DFT results

* ZrSc<sub>3</sub> in Pm-3m: LDA formation enthalpy 0.02 eV atom⁻¹
* PbCd<sub>4</sub>STe<sub>4</sub> in R3m, keeping the Cd<sub>4</sub>HgSTe<sub>4</sub> lattice: GGA-PBEsol theoretical smallest direct gap 0.883 eV
* MoW<sub>2</sub>Nb<sub>2</sub>Ta in Cmmm: HSE theoretical energy gap 0.00 eV
* ordered BaAg<sub>4</sub>Zn<sub>0.5</sub>Hg<sub>0.5</sub> in P-6m2: PET-MAD-S 1.6 (machine-learned potential) formation enthalpy -0.19 eV atom⁻¹
* ordered KI<sub>0.5</sub>Br<sub>1.5</sub> in C2/m: GGA-PBEsol highest phonon frequency at q = 0 for the cell used in the calculation 187.0 cm-1, alloy formation enthalpy from the C2/m parent compounds KBr<sub>2</sub> and KI<sub>2</sub> -65.81 meV atom⁻¹
* PbSiO<sub>4</sub> in P2/c: r²SCAN mass density 7.915 g/cc, average nearest-neighbor distance 1.826 Å, a-axis lattice constant 4.653 Å, lattice constant b 5.562 Å, c-axis lattice parameter 4.876 Å, conventional-cell β 95.63 °
* ordered ZnGe<sub>0.5</sub>Si<sub>0.5</sub>P<sub>2</sub> in I-4: r²SCAN direction-averaged optical dielectric constant 10.02, n<sub>avg</sub> (long-wavelength limit, mean over directions) 3.166
* ZrHf<sub>2</sub>S<sub>3</sub>Se<sub>3</sub> in P3m1: rVV10 atomic volume 24.3 Å³ per atom
* ordered In<sub>0.25</sub>Ga<sub>0.5</sub>Al<sub>0.25</sub>Sb in I-42m: rVV10 formation enthalpy -0.13 eV atom⁻¹
* ThMgLi<sub>2</sub>Te<sub>4</sub> in P2/m: GGA-PBEsol formation enthalpy -1.01 eV atom⁻¹
* SnTi<sub>2</sub>C in R3m, keeping the Ti<sub>2</sub>GaC lattice: vdW-DF2 theoretical energy gap 0.00 eV
* BaCuAs in P63/mmc: PET-OMAD-S (machine-learned potential) bulk modulus K 54 GPa
* CaGeCl4 in C2/m: r2SCAN+rVV10 a-axis lattice constant 13.46 Å, lattice constant b 3.975 Å, c-axis lattice parameter 6.904 Å, mass density 2.662 g/cc, average nearest-neighbor distance 2.686 Å, average distance d<sub>avg</sub> from Ge to the 6 nearest atoms 2.686 Å
* ordered PbGe<sub>0.25</sub>Sn<sub>0.75</sub> in Amm2, under biaxial strain of -2.4% in the (010) plane: PET-MAD-S 1.6 (machine-learned potential) ΔE vs. the undeformed cell 8.997 meV atom⁻¹, half-trace of the in-plane stress tensor (compression negative) -1.650 GPa
* CaMg2H6 in P4/mmm: GGA-PBEsol CBM effective mass 0.48 m0
* Ti<sub>2</sub>W<sub>5</sub>Ta in I4/mmm: r²SCAN 300 K lattice-scattering resistivity in the basal plane 12.85 uOhm cm, ρ<sub>c</sub> (phonon-limited, 300 K) 12.69 uOhm cm, electron-phonon coupling constant λ 0.647, average distance an electron travels between collisions at 300 K 5.017 nm